Simulation summary

Crystal, Case, Theory, Remark, Apparent barrier (transition state vs. separated reactants) [eV], Energy barrier with respect to the adsorbed state [eV]
a-SiO2 with a surface OH coverage of 4.1 per nm², "reaction O-[C3H9Si]* + Hf(NEtMe)4 → O-Hf(NEtMe)3* + [C3H9Si]NEtMe (Hf(NEtMe)4 = tetrakis(ethylmethylamido)hafnium) at a full inhibitor layer of (dimethylamino)trimethylsilane (bound by SiMe3(NMe2) + H* → SiC3H9* + C2H7N; 2.8 per nm²), 1.45 nm² cell", rev-vdW-DF2//r2SCAN+rVV10, "not checked against measurements; a higher saddle may lie on the way; from a constrained structure, not a true saddle; one patch of a glass that a learned potential made; the slab has a lower form", 2.11, 2.73
a-Si3N4 with an areal density of 4.3 per nm² for NH2 and 4.3 per nm² for NH, "reaction [C2H3O2]* + Mo(cht)(CO)3 → [C2H3O2]Mo(cht)(CO)2* + CO (Mo(cht)(CO)3 = tricarbonyl(cycloheptatriene)molybdenum) at a full inhibitor layer of acetic acid (bound by AcOH + NH2* → C2H3O2* + NH3; 4.3 per nm²), 1.16 nm² cell", optB88-vdW//r2SCAN+rVV10, not checked against measurements; an unconfirmed saddle; its edge-sharing tetrahedra may be unusually reactive; one patch of a glass that a learned potential made; the slab has a lower form, 0.76, 1.83